r²SCAN predicts that CaMg2Se3 [Immm] has a hole conductivity effective mass (directional harmonic mean) of 0.444 m₀. optB88-vdW gives orthorhombic calcium zinc oxide (Ca3ZnO4) [Cmmm] a hole conductivity effective mass (directional harmonic mean) of 0.998 m₀, an isotropic shear modulus μ (Hill approximation) of 58.91 GPa, a Young's modulus (Voigt–Reuss–Hill average) of 152.5 GPa, a polycrystalline Poisson's ratio ν (Hill average) of 0.294 and a speed of sound (longitudinal, polycrystalline) of 7.091 km/s. TASK predicts that orthorhombic cesium sodium phosphide (CsNa2P) [Pmmn] has a hole conductivity effective mass (directional harmonic mean) of 1.569 m₀. PBEsol predicts that monoclinic strontium magnesium oxide (SrMgO4) [C2] has a hole conductivity effective mass (directional harmonic mean) of 1.795 m₀, an isotropic shear modulus μ (Hill approximation) of 38.52 GPa, a Young's modulus (Voigt–Reuss–Hill average) of 102.5 GPa, a polycrystalline Poisson's ratio ν (Hill average) of 0.331 and a speed of sound (longitudinal, polycrystalline) of 6.150 km/s. AM05 predicts that monoclinic aluminum vanadium oxide (AlVO4) [P2/c] (remark: doubtful) has a hole conductivity effective mass (directional harmonic mean) of 0.998 m₀. rSCAN predicts that tetragonal CuGa2AsS2 [I-4m2] has a hole conductivity effective mass (directional harmonic mean) of 0.243 m₀. SCAN+rVV10 gives orthorhombic aluminum niobium oxide (AlNbO4) [Cmmm] a hole conductivity effective mass (directional harmonic mean) of 1.617 m₀. MS0 gives tetragonal yttrium scandium indium nitride (YSc2InN4) [P4mm] a hole conductivity effective mass (directional harmonic mean) of 0.405 m₀. r²SCAN gives B6P2AsSb3 [P3m1] (remark: doubtful: the gap is so narrow that the bands may be inverted) a hole conductivity effective mass (directional harmonic mean) of 0.296 m₀. r²SCAN predicts that Ag2CaSnS4 [I-42m] (remark: doubtful) has a hole conductivity effective mass (directional harmonic mean) of 0.785 m₀. PBEsol gives triclinic indium gold oxide (In3AuO6) [P-1] a hole conductivity effective mass (directional harmonic mean) of 1.190 m₀, an isotropic shear modulus μ (Hill approximation) of 57.03 GPa, a Young's modulus (Voigt–Reuss–Hill average) of 153.1 GPa, a maximum zone-centre phonon frequency ω_max of the modelled cell of 632.4 cm^-1, a polycrystalline Poisson's ratio ν (Hill average) of 0.342 and a speed of sound (longitudinal, polycrystalline) of 5.269 km/s. r²SCAN predicts that trigonal ordered Rb0.5K1.5NaAs [P3m1] has a hole conductivity effective mass (directional harmonic mean) of 0.935 m₀. WC predicts that orthorhombic Ga2AlAsSb2 [Imm2] has a hole conductivity effective mass (directional harmonic mean) of 0.083 m₀. LDA gives tetragonal ordered In0.5Ga0.25Al0.25S [I-4] a hole conductivity effective mass (directional harmonic mean) of 0.455 m₀. optB88-vdW predicts that Cs2LiInF6 [P-3m1] (remark: doubtful) has a hole conductivity effective mass (directional harmonic mean) of 3.474 m₀. r²SCAN predicts that tetragonal CsRbGeBr4 [I4mm] has a hole conductivity effective mass (directional harmonic mean) of 0.163 m₀. LDA gives hexagonal NaAlSbH [P63mc] a hole conductivity effective mass (directional harmonic mean) of 0.277 m₀. r²SCAN gives Ag2ZnSiS2Se2 [Fmm2] a hole conductivity effective mass (directional harmonic mean) of 0.720 m₀ and a maximum zone-centre phonon frequency ω_max of the modelled cell of 468.0 cm^-1. HLE16 gives Ba4CaTe5 [I4/mmm] a hole conductivity effective mass (directional harmonic mean) of 0.737 m₀. rVV10 predicts that monoclinic Pb2TeBrCl [C2/m] has a hole conductivity effective mass (directional harmonic mean) of 0.878 m₀, an isotropic shear modulus μ (Hill approximation) of 11.17 GPa, a Young's modulus (Voigt–Reuss–Hill average) of 28.99 GPa, a maximum zone-centre phonon frequency ω_max of the modelled cell of 156.6 cm^-1, an energy relative to the composition-weighted average of Pb2TeBr2 and Pb2TeCl2 in their R-3m forms of 1.913 meV per atom and a polycrystalline Poisson's ratio ν (Hill average) of 0.298. PBEsol+D3(BJ) predicts that monoclinic InAl2SbAs2 [Cm] has a hole conductivity effective mass (directional harmonic mean) of 0.133 m₀. r²SCAN gives rhombohedral BSiSbN4 [R3] a hole conductivity effective mass (directional harmonic mean) of 1.547 m₀. r²SCAN predicts that orthorhombic ordered Ga0.25Al0.75As0.25P0.5Sb0.25 [Amm2] has a hole conductivity effective mass (directional harmonic mean) of 0.272 m₀, a maximum zone-centre phonon frequency ω_max of the modelled cell of 415.9 cm^-1 and an energy relative to the composition-weighted average of GaAl3As3Sb and GaAl3P3Sb in their Amm2 forms of -2.448 meV per atom. PBEsol predicts that cubic strontium zirconium oxide (Sr6ZrO8) [Fm-3m] (remark: doubtful) has a hole conductivity effective mass (directional harmonic mean) of 1.292 m₀.